Calculated properties

When a FeZn13(1 1 0) slab in C2/m (terminated by Zn over 2 Zn) is calculated with r2SCAN, the outer atoms move out from slab middle (Zn) is 0.05 Å.